Calculated properties

OH-terminated α-cristobalite SiO2(101) with 4.9 OH nm⁻² as single silanols, reaction B-O-H* + ZnEt2 → B-O-ZnEt* + C2H6 (next cycle's ligand exchange; following O-H* + BCl3 → O-BCl2* + HCl and then O-BCl2* + H2O → O-BCl(OH)* + HCl and then O-BCl(OH)* + H2O → O-B(OH)2* + HCl; the grafted B is bonded to one O of the surface), 1.63 nm² surface cell by transition-state theory on r²SCAN+rVV10 (remark: this method missed its lab check on barriers) → log_10 r for barrier crossing from the gas phase (r in s⁻¹ per unoccupied site, p = 1 Torr, T = 100 °C) 2.8, log_10 r for barrier crossing from the gas phase (r in s⁻¹ per unoccupied site, p = 1 Torr, T = 200 °C) 2.2, log_10 r for barrier crossing from the gas phase (r in s⁻¹ per unoccupied site, p = 1 Torr, T = 300 °C) 1.8, log_10 r for barrier crossing from the gas phase (r in s⁻¹ per unoccupied site, p = 1 Torr, T = 400 °C) 1.6, base-10 logarithm of the forward reaction rate constant (s⁻¹) from the adsorbed complex at 100 °C 6.2, base-10 logarithm of the forward reaction rate constant (s⁻¹) from the adsorbed complex at 200 °C 7.4